Calculated properties

Formula  Space group  Functional  Plasma frequency [eV]  Rms Fermi velocity [×10⁵ m/s]  Resistivity times mean free path [×10⁻¹⁶ Ω m²]  Lowest plasma frequency [eV]  Highest plasma frequency [eV]  Resistivity times mean free path along best axis [×10⁻¹⁶ Ω m²]
NiPdCu2  P4/mmm  r2SCAN  4.46  4.04  12.2  4.44  4.47  11.6